Simulation summary

HSE predicts that ordered Ge2.5Si1.5C(100) (Imm2, no. 44) (7.2 Å thin film) has a density of states within about 0.2 eV of the Fermi energy of 0.186 states/eV per atom.
SCAN+rVV10 gives Mg3PdIn(110) (C2/m, no. 12) (8.3 Å thin film) (remark: doubtful) a density of states within about 0.2 eV of the Fermi energy of 0.324 states/eV per atom.
HSE gives BaPd2SnSb (P4/nmm, no. 129) (remark: doubtful) a density of states within about 0.2 eV of the Fermi energy of 0.387 states/eV per atom.
r²SCAN gives ScNbB3 (Cmcm, no. 63) a density of states within about 0.2 eV of the Fermi energy of 0.279 states/eV per atom.
HISS predicts that Mg4La2PtAg(010) (Amm2, no. 38) (11.0 Å thin film) has a density of states within about 0.2 eV of the Fermi energy of 0.559 states/eV per atom.
HSE12s gives Y5Pd4In (P4/mmm, no. 123) a density of states within about 0.2 eV of the Fermi energy of 0.490 states/eV per atom.
r²SCAN gives a (11-20)-oriented slab of Ir2CoAl (around 8 Å in thickness) a density of states within about 0.2 eV of the Fermi energy of 0.814 states/eV per atom, a spin polarisation in the vicinity of the Fermi level of -2.81 % and a largest atomic spin magnetic moment of 1.953 μ_B.
GGA-PBEsol predicts that the (001) surface of Cu2In (Cmcm) (4.3 Å film) (remark: doubtful) has a density of states within about 0.2 eV of the Fermi energy of 0.474 states/eV per atom.
HSE gives La3Ag2Zn(110) (P4/mmm, no. 123) (10.6 Å thin film) a density of states within about 0.2 eV of the Fermi energy of 0.828 states/eV per atom.
GGA-PBEsol predicts that a (111)-oriented slab of platinum (Pt) (about 9 Å thick, with cobalt in place of the outermost platinum) has a density of states within about 0.2 eV of the Fermi energy of 1.377 states/eV per atom, a spin polarisation in the vicinity of the Fermi level of -71.81 % and a largest atomic spin magnetic moment of 2.044 μ_B.
r2SCAN+rVV10 predicts that CrGeO4(110) (I4_1md, no. 109) (8.8 Å thin film) has a density of states within about 0.2 eV of the Fermi energy of 0.283 states/eV per atom, a spin polarisation in the vicinity of the Fermi level of 100 % and a largest atomic spin magnetic moment of 2.135 μ_B.
r2SCAN+SOC gives HfPd4Zn5 (P4/mmm, no. 123) a density of states within about 0.2 eV of the Fermi energy of 0.384 states/eV per atom.
DFT-LDA gives a 2D sheet of Ti2Sn3Se10 (C2/m, no. 12) (number of layers: 2) (remark: doubtful: the cells may differ in a second way, such as a distortion that only some of them made, so their differences needn't come from the stated change) a density of states within about 0.2 eV of the Fermi energy of 0.279 states/eV per atom.
r2SCAN+SOC predicts that MoNiSi(100) (Pnma, no. 62) (8.9 Å thin film) has a density of states within about 0.2 eV of the Fermi energy of 0.550 states/eV per atom.
mBEEF gives SrIrCuZn (R3m, no. 160) a density of states within about 0.2 eV of the Fermi energy of 0.418 states/eV per atom and an average electron speed at the Fermi level of 4.998 10⁵ m/s.
HSE predicts that a (001) film of Nb2Co7 (about 12 Å thick, with Cu for the outermost Co) has a density of states within about 0.2 eV of the Fermi energy of 0.416 states/eV per atom, a spin polarisation in the vicinity of the Fermi level of -1.49 % and a largest atomic spin magnetic moment of 1.871 μ_B.
DFT-LDA gives IrRh4Al5(101) (P4/mmm, no. 123) (11.7 Å thin film) a density of states within about 0.2 eV of the Fermi energy of 0.417 states/eV per atom.
PBEsol+SOC predicts that Po (Pm-3m) has a density of states within about 0.2 eV of the Fermi energy of 0.597 states/eV per atom and an average electron speed at the Fermi level of 11.75 10⁵ m/s.
mBEEF gives TbNi2P2 (I4/mmm, no. 139) a density of states within about 0.2 eV of the Fermi energy of 1.104 states/eV per atom, a spin polarisation in the vicinity of the Fermi level of -71.64 % and a largest atomic spin magnetic moment of 5.711 μ_B.
r²SCAN predicts that a (100)-oriented slab of Fe7Ni3 (film thickness ~13 Å, {110}-oriented with respect to the parent cubic axes, Mn in place of the outermost Fe) has a density of states within about 0.2 eV of the Fermi energy of 0.691 states/eV per atom, a spin polarisation in the vicinity of the Fermi level of -58.44 % and a largest atomic spin magnetic moment of 4.087 μ_B.
r²SCAN predicts that U2Co2In (P4/mbm, no. 127) has a density of states within about 0.2 eV of the Fermi energy of 1.351 states/eV per atom.
r²SCAN predicts that the (110) surface of Ti2NbIn (P4/mmm) (7.1 Å film) has a density of states within about 0.2 eV of the Fermi energy of 1.233 states/eV per atom.
DFT-LDA gives the (110) surface of inverse Heusler Mn2CoGe (F-43m) (8.0 Å film) (remark: doubtful) a density of states within about 0.2 eV of the Fermi energy of 0.959 states/eV per atom and a largest atomic spin magnetic moment of 2.823 μ_B.
r²SCAN gives SrAg2GeSi (I4mm, no. 107) a density of states within about 0.2 eV of the Fermi energy of 0.287 states/eV per atom.